First-principles data

| compound | space group | system | theory | remark | result | expt. |
|---|---|---|---|---|---|---|
| Ta$_2$V$_6$Pd | Immm, #71 | - | PET-OMat-S (machine-learned potential) | - | volume 14.7 Å³/atom | - |
| RhCu$_2$ | P-3m1, #164 | (0001)-oriented surface, thickness t = 18.8 Å | hybrid DFT (HSE06) | doubtful: it includes the strain energy of another functional's geometry | surface energy per unit area 1.52 J m⁻² | - |
| double perovskite Ca$_2$FeOsO$_6$ | - | (010)-oriented surface, thickness t = 11.0 Å | SOGGA | doubtful | largest local magnetic moment (spin contribution) 3.554 μ_B | - |
| Mg$_2$NiSi | P6$_3$/mmc, #194 | (10-10)-oriented surface, thickness t = 10.6 Å | r2SCAN+rVV10 | doubtful: it includes the strain energy of another functional's geometry | surface energy per unit area 1.64 J m⁻² | - |
| BaMo$_3$Te$_3$ | - | (0001) film, thickness of about 11 Å, with substitution of the outermost Ba by Ca | DFT (PBEsol) | - | mean distance to the closest neighbouring atom 2.777 Å; z$_{max}$ − z$_{min}$ of the atomic positions 9.329 Å; shortest interatomic distance between a substituted site and the remainder of the film 3.240 Å | - |
| SrCaAg | I4mm | (110) surface, 10.7 Å film | DFT (PBEsol) | - | workfunction 2.73 eV | - |
| Nb$_4$O$_5$ | P4$_2$/nmc, #137 | N substituting for O (site 1 of 2), 1 of 20 replaced | hybrid DFT (HSE06) | - | density of electronic states g(E) within roughly 0.4 eV on either side of the Fermi level 0.203 states/eV per atom | - |
| Zr3TaSe8 | - | P substituting for Se (site 4 of 4) in a sheet, 12.5% P | DFT (PBEsol) | - | workfunction 5.45 eV | - |
| InBPAs | Pmm2 | neutral In-on-P antisite, 32-atom cell | DFT (PBEsol) | - | density of electronic states g(E) within roughly 0.4 eV on either side of the Fermi level 0.208 states/eV per atom | - |
| Hf$_5$Ti$_2$C$_7$ | P-1, #2 | B substituting for C (site 2 of 4), 1 of 14 replaced | hybrid DFT (HSE06) | - | density of electronic states g(E) within roughly 0.4 eV on either side of the Fermi level 0.132 states/eV per atom | - |
| monoclinic lanthanum orthotantalate | P2$_1$/c, #14 | Sc substituting for Ta, 1 of 4 replaced | SevenNet-0+D3(BJ) (machine-learned potential) | - | ΔE$_{sub}$ 3.61 eV | - |
| In2Al2P3As | Cmm2 | - | B1WC | - | calculated largest eigenvalue gap in the neighborhood of the Fermi level 2.004 eV; calculated gap between the highest occupied and lowest unoccupied levels 2.004 eV | - |
| ordered K$_{0.5}$Na$_{0.5}$CdSb | P-3m1, #164 | Ba substituting for K, 1 of 4 replaced | hybrid DFT (HSE06) | - | calculated gap between the highest occupied and lowest unoccupied levels 0.000 eV | - |
| Bi$_2$AsS$_2$ | C2/m, #12 | (010)-oriented surface, thickness t = 8.1 Å | hybrid DFT (HSE06) | - | mean distance to the closest neighbouring atom 2.559 Å; slab thickness between the outermost nuclei 7.080 Å; closest atom–atom distance 2.413 Å | - |
| TiVO$_3$ | R3c, #161 | - | DFT (LDA) | not the ground state; doubtful: it includes the strain energy of another functional's geometry | E$_{mix}$ (ref. V$_2$O$_3$ and Ti$_2$O$_3$, both R-3c) 27.29 meV per atom | - |
| Sc4AgZn5 | P4/mmm | (110) surface, 4.6 Å film | DFT (r2SCAN) | - | workfunction 3.84 eV | - |
| Al$_2$O$_3$ (aluminum(III) oxide) | Pm, #6 | - | TASK | - | calculated largest eigenvalue gap in the neighborhood of the Fermi level 6.949 eV; calculated gap between the highest occupied and lowest unoccupied levels 6.949 eV | Al2O3 (phase not stated): band gap = 8.8 eV |
| FeCoNi2 | P-3m1 | neutral Fe vacancy, 36-atom cell, from the pure elements | DFT (r2SCAN) | - | defect formation enthalpy ΔH$_f$ 1.50 eV | - |
| CaPS3 | R-3 | sheet, 4 layers | SCAN+rVV10 | - | calculated direct band gap 3.225 eV | - |
| Ba3ScRu2O9 | P-3m1 | K substituting for Ba (site 1 of 2), 1 in 6 | WC | - | density of electronic states g(E) within roughly 0.4 eV on either side of the Fermi level 0.475 states/eV per atom; total spin magnetic moment of the cell 0.000 μ_B; largest local magnetic moment (spin contribution) 1.149 μ_B | - |
| BaSr3S4 | P4/mmm | neutral Sr vacancy (site 2 of 2), 32-atom cell | DFT (r2SCAN) | doubtful: the moment doesn't fit the electron count, so bands are partly filled on this k-mesh | total spin magnetic moment of the cell 1.784 μ_B; largest local magnetic moment (spin contribution) 0.252 μ_B | - |
| ordered Sr$_{0.5}$Ca$_{0.5}$O | P4/mmm, #123 | (110)-oriented surface, thickness t = 12.4 Å | hybrid DFT (HSE06) | - | calculated direct band gap 3.653 eV | - |
| BaSc$_2$Pt$_2$ | I4/mmm, #139 | Mg substituting for Sc, 1 of 10 replaced | DFT (r2SCAN) | - | density of electronic states g(E) within roughly 0.4 eV on either side of the Fermi level 0.731 states/eV per atom | - |
| Y$_5$Ge$_3$ | P6$_3$/mcm, #193 | Au substituting for Ge, 1 of 12 replaced | DFT (r2SCAN) | - | ΔE$_{sub}$ 0.93 eV | - |
| MgAgCl$_3$ | P-31m, #162 | - | DFT (r2SCAN) | - | volume 23.0 Å³/atom | - |
| KAg$_2$PSe$_4$ | I-42m, #121 | (100)-oriented surface, thickness t = 13.7 Å | DFT (r2SCAN) | - | valence band maximum below the vacuum level 4.75 eV | - |
| NbIrCo$_4$ | F-43m, #216 | neutral Ir vacancy defect, 24-atom supercell, referenced to the pure elements | hybrid DFT (HSE06) | doubtful: it includes the strain energy of another functional's geometry | defect formation enthalpy ΔH$_f$ 2.84 eV | - |
| SrLaPt2As2 | P-3m1 | (11-20) surface, 4.3 Å film | AM05 | doubtful | workfunction 3.34 eV | - |
| L12 TiPd$_3$ | - | Li substituting for Ti, 1 of 8 replaced | DFT (PBEsol) | - | ΔE$_{sub}$ 0.86 eV | - |
| YCuAs$_2$ | I4/mmm, #139 | - | DFT (r2SCAN) | - | lattice parameter along the a axis 3.880 Å; c-axis length 19.92 Å; mass per unit volume 6.694 g/cm³; mean distance to the closest neighbouring atom 2.667 Å; closest atom–atom distance 2.490 Å | - |
| Zr$_2$Pt$_3$Se$_{10}$ | P-3m1, #164 | Sb substituting for Se (site 4 of 5), 1 of 30 replaced | HSE06+D3(BJ) | - | density of electronic states g(E) within roughly 0.4 eV on either side of the Fermi level 0.127 states/eV per atom | - |
| Ca$_5$TaN$_4$F$_2$ | Amm2, #38 | neutral N vacancy defect (4-fold site), 36-atom simulation cell | DFT (r2SCAN) | - | density of electronic states g(E) within roughly 0.4 eV on either side of the Fermi level 0.150 states/eV per atom | - |